A Br atom (bonded to 3 Cu of the surface; one of 2 alike) of reacted SnBr4 (split into Br2Sn (on Cu) and 2 × Br (on Cu)) on bare (111)-oriented copper surface (coverage = 1.14/nm2) was studied in PBEsol ΔSCF on r2SCAN+rVV10 geometries (remark: its lab check passed, but had no case like this; other products may be lower), where its Br 3d5/2 binding energy (referenced to the Fermi level, calibrated to one measured line) equals 68.78 eV.